Simulation summary

dried a-SiO$_{2}$ with strained, exposed Si atoms and 1.4 free OH groups per nm², S atom (bonded to H and C, and to Si of the surface) of intact adsorbed BuSH, 0.69 nm⁻² coverage
functional: PBEsol ΔSCF on r2SCAN+rVV10 geometries
remark: its lab check passed, but had no case like this; one small patch, and a learned potential made the glass; the surface is metastable, as it has a lower form
core-level S 2p3/2 binding energy (from the vacuum level of the adsorbate-free surface, calibrated to one measured line): 170.75 eV

amorphous Al$_{2}$O$_{3}$/monolayer MoS$_{2}$ stack, mean line of the regular S atoms inside the monolayer MoS2 in a stack
functional: HSE06 ΔSCF on HSE06+D3(BJ) geometries
remark: one small model of the interface
core-level S 2p3/2 binding energy (from the valence band maximum of monolayer MoS2, calibrated to one measured line): 160.82 eV

bare (110) face of NiAl, S atom (in F3S; bonded to 3 F, and to Ni of the surface) of reacted SF6 (split into F3S (on Ni) and 3 × F (on Al)), 1.08 nm⁻² coverage
functional: r2SCAN ΔSCF on r2SCAN+rVV10 geometries
remark: its lab check passed, but had no case like this; other products may be lower
core-level S 2p3/2 binding energy (from the Fermi level, calibrated to one measured line): 167.43 eV

gaseous benzenethiol (PhSH), S atom (bonded to H and C), one molecule in free space
functional: r2SCAN ΔSCF on r2SCAN+rVV10 geometries
core-level S 2p3/2 binding energy (from the vacuum level, calibrated to one measured line): 169.41 eV
core-level S 2p3/2 binding-energy shift (relative to S bonded to 2 H in gaseous H2S): -0.79 eV
initial-state part of the S 2p3/2 shift (relative to S bonded to 2 H in gaseous H2S): 0.12 eV
final-state (screening) part of the S 2p3/2 shift (relative to S bonded to 2 H in gaseous H2S): -0.91 eV

amorphous Al2O3 with 7.2 OH per nm², S atom (bonded to 3 O and C) of intact adsorbed MeSO3H, coverage 0.90 per nm²
functional: PBEsol ΔSCF on r2SCAN+rVV10 geometries
remark: its lab check passed, but had no case like this; one small patch, and a learned potential made the glass; the surface is metastable, as it has a lower form; at best metastable, as a reacted form is lower
core-level S 2p3/2 binding energy (from the vacuum level of the adsorbate-free surface, calibrated to one measured line): 173.93 eV

a-Si$_{3}$N$_{4}$ with 4.3 NH$_{2}$/nm² and 4.3 NH/nm², S atom (in CH3O3S; bonded to 3 O and C) of reacted MeSO3H (split into CH3O3S (on Si) and H (on N)), 0.86 nm⁻² coverage
functional: PBEsol ΔSCF on r2SCAN+rVV10 geometries
remark: its lab check passed, but had no case like this; one small patch, and a learned potential made the glass; the surface is metastable, as it has a lower form; other products may be lower
core-level S 2p3/2 binding energy (from the vacuum level of the adsorbate-free surface, calibrated to one measured line): 172.83 eV

adsorbate-free Si(100) with buckled Si-Si dimers in a p(2×2) arrangement, S atom (bonded to O and 2 Cl) of intact adsorbed SOCl2, 0.85 nm⁻² coverage
functional: HSE06 ΔSCF on r2SCAN+rVV10 geometries
remark: its lab check passed, but had no case like this; at best metastable, as a reacted form is lower; a bond of the surface opens; less sure, as electrons probably drifted into a level that the hole pulls down
core-level S 2p3/2 binding energy (from the vacuum level of the adsorbate-free surface, calibrated to one measured line): 168.54 eV

bare TiSi$_{2}$ (001) substrate (C54 phase), S atom (in SH; bonded to H, and to Si and Ti of the surface) of reacted H2S (split into SH (on Si and Ti) and H (on Si and Ti)), 0.64 nm⁻² coverage
functional: PBEsol ΔSCF on r2SCAN+rVV10 geometries
remark: its lab check passed, but had no case like this; the thin slab distorts; the surface is metastable, as it has a lower form; other products may be lower
core-level S 2p3/2 binding energy (from the Fermi level, calibrated to one measured line): 162.55 eV

zinc-blende ZnS(110), with one H2S for each top Zn, a third of them split into SH and H
functional: HSE06 ΔSCF on r2SCAN+rVV10 geometries
remark: its lab check passed, but had no case like this; the surface is metastable, as it has a lower form
core-level S 2p3/2 binding energy (interior line, about 6 Å deep, from the vacuum level, calibrated to one measured line): 166.36 eV

bare TiN(100), S atom (bonded to H and C, and to Ti of the surface) of intact adsorbed BuSH, coverage 0.86 per nm²
functional: r2SCAN ΔSCF on r2SCAN+rVV10 geometries
remark: its lab check passed, but had no case like this
core-level S 2p3/2 binding energy (from the Fermi level, calibrated to one measured line): 164.39 eV

bare Mo(110) slab, S atom (bonded to 4 Mo of the surface) of reacted SOCl2 (split into S (on Mo), O (on Mo) and 2 × Cl (on Mo)), 0.89 nm⁻² coverage
functional: PBEsol ΔSCF on r2SCAN+rVV10 geometries
remark: other products may be lower
core-level S 2p3/2 binding energy (from the Fermi level, calibrated to one measured line): 161.80 eV

bare Pnma-NiSi(010) (shortest cell edge along b), S atom (in OS; bonded to O, and to Si and Ni of the surface) of reacted SOCl2 (split into OS (on Ni and Si) and 2 × Cl (on Si)), 0.89 nm⁻² coverage
functional: r2SCAN ΔSCF on r2SCAN+rVV10 geometries
remark: its lab check passed, but had no case like this; the thin slab distorts; the surface is metastable, as it has a lower form; other products may be lower
core-level S 2p3/2 binding energy (from the Fermi level, calibrated to one measured line): 162.77 eV